Compound & Theory & Remark & Atomic exchange rate per path, adatom with surface atom, at 25 °C [s⁻¹] & Atomic exchange rate per path, adatom with surface atom, at 100 °C [s⁻¹] & Atomic exchange rate per path, adatom with surface atom, at 250 °C [s⁻¹] & Atomic exchange rate per path, adatom with surface atom, at 400 °C [s⁻¹] \\
\hline
isolated Ru atom adsorbed on Cu(100) covered by two pseudomorphic Co overlayers & transition-state theory on r²SCAN+rVV10 with PBEsol's prefactor & not checked against measurements; the added element's arrangement is assumed; the prefactor is assumed, and may be tenfold off & 6.8e-13 & 6.1e-08 & 0.027 & 37 \\